Au on Si's site next to interstitial C in diamond cubic Si (space group Fd-3m) (charge -2, spin 1/2, about Cs symmetry, nucleus: Si with 1 C at 1.82 Å, 3 Si at 2.34 to 2.49 Å and 1 Au at 2.52 Å, 1.82 Å from the atom with the most spin) was studied in PBEsol on HSE06 geometries (remark: another electronic state than HSE06's; the isotropic part lacks core polarization), where its Fermi-contact hyperfine coupling a for silicon-29 equals 5.49 MHz and its b(²⁹Si) (A∥ = a + 2b) equals -0.07 MHz.